Calculated properties

Formula & Space group & Method & Remark & Result \\
\hline
Ag6 O6 Te1 & R-3, No. 148 & HSE06 + SOC & - & a-axis Seebeck coefficient α_a (undoped, T = 900 K) -415 μV/K; intrinsic c-axis thermopower at 900 K -492 μV/K \\
O3 Pb2 & Cmcm, No. 63 & r2SCAN + SOC & The undoped crystal's own electrons and holes change the coefficient by 10 μV/K or more up to 10¹⁸ per cm³ at 900 K, and the second set's often at heavier doping and lower temperature too. Those values hang on the gap, and on giving electrons and holes the same relaxation time. r2SCAN usually makes a gap too narrow. HSE06 gives these bands a gap of 1.86 eV & intrinsic S at 900 K -449 μV/K \\
WMoSeS3 & P3m1 & HSE06 + SOC & - & a-axis Seebeck coefficient α_a (undoped, T = 600 K) -224 μV/K; a-axis Seebeck coefficient α_a (undoped, T = 900 K) -151 μV/K \\
ordered W0.5Mo0.5S2 & Cmm2, No. 35 & HSE06 + SOC & - & a-axis Seebeck coefficient α_a (undoped, T = 900 K) -108 μV/K; intrinsic Seebeck coefficient along the b axis at 900 K 269 μV/K; intrinsic c-axis thermopower at 900 K -231 μV/K \\
As2 Ca1 In2 & R-3m, No. 166 & HSE06 + SOC & - & intrinsic S at 300 K -229 μV/K; intrinsic S at 600 K -103 μV/K; intrinsic S at 900 K -52 μV/K \\
half-Heusler ZrRhBi & - & r2SCAN + SOC & The undoped crystal's own electrons and holes change the coefficient by 10 μV/K or more up to 10¹⁸ per cm³ at 900 K, and the second set's often at heavier doping and lower temperature too. Those values hang on the gap, and on giving electrons and holes the same relaxation time. HSE06 gives these bands a gap of 1.25 eV & intrinsic S at 600 K 306 μV/K; intrinsic S at 900 K 161 μV/K \\
Au1 Nb1 O8 P2 & C2/m, No. 12 & r2SCAN + SOC & The undoped crystal's own electrons and holes change the coefficient by 10 μV/K or more up to 10¹⁹ per cm³ at 900 K, and the second set's often at heavier doping and lower temperature too. Those values hang on the gap, and on giving electrons and holes the same relaxation time. r2SCAN usually makes a gap too narrow. HSE06 gives these bands a gap of 2.25 eV; The holes are so heavy that they may hop rather than move in bands, which the calculation assumes & intrinsic S at 900 K -782 μV/K \\
As3 In5 Se3 & Pmm2, No. 25 & r2SCAN + SOC & The undoped crystal's own electrons and holes change the coefficient by 10 μV/K or more up to 10¹⁹ per cm³ at 600 K and up to 10¹⁹ at 900 K, and the second set's often at heavier doping and lower temperature too. Those values, of which some even have their sign reversed, hang on the gap, and on giving electrons and holes the same relaxation time. r2SCAN usually makes a gap too narrow. HSE06 gives these bands a gap of 0.85 eV & intrinsic c-axis thermopower at 300 K -642 μV/K; intrinsic c-axis thermopower at 600 K -340 μV/K; intrinsic c-axis thermopower at 900 K -251 μV/K \\